Calculated properties

Fe3Pd4 (I4/mmm) | r²SCAN | crystallographic density D_x: 10.14 g/cm^3 | signed distance to the hull of all other phases (positive above): 7 meV atom⁻¹ | crystal binding energy relative to isolated atoms: 4.48 eV atom⁻¹ | DOS(E_F): 0.61 per eV per atom